First-principles data

Q: What does scalar-relativistic r²SCAN give for an isolated pair of neutral Sc and Br atoms (lowest electronic state found, classical scattering by the repulsive part of the potential, Br striking Sc at rest, by laboratory energy) (remark: not checked against measurements)?
A: The S$_{n}$ at 278 eV is 527 eV Å², the S$_{n}$ at 833 eV is 938 eV Å², the S$_{n}$ at 2777 eV is 1530 eV Å² and the S$_{n}$ at 8332 eV is 2250 eV Å².

Q: What does scalar-relativistic r²SCAN give for an isolated neutral S–Co atom pair (lab energies for S on stationary Co, classical scattering off the repulsive wall of the lowest electronic state found) (remark: not checked against measurements)?
A: The S$_{n}$ at 154 eV is 200 eV Å², the S$_{n}$ at 463 eV is 371 eV Å², the S$_{n}$ at 1544 eV is 640 eV Å² and the S$_{n}$ at 4632 eV is 901 eV Å².

Task: estimate the scalar-relativistic r²SCAN result for an isolated neutral V–Xe atom pair (lab energies for Xe on stationary V, classical scattering off the repulsive wall of the lowest electronic state found) (remark: not checked against measurements).
Answer: S$_{n}$ at 358 eV 698 eV Å², S$_{n}$ at 1073 eV 1270 eV Å², S$_{n}$ at 3577 eV 2160 eV Å² and S$_{n}$ at 10732 eV 3340 eV Å²

Task: estimate the scalar-relativistic r²SCAN result for an isolated neutral K–Mn atom pair (lab energies for Mn on stationary K, classical scattering off the repulsive wall of the lowest electronic state found) (remark: not checked against measurements).
Answer: S$_{n}$ at 241 eV 370 eV Å², S$_{n}$ at 722 eV 641 eV Å², S$_{n}$ at 2405 eV 1120 eV Å² and S$_{n}$ at 7215 eV 1590 eV Å²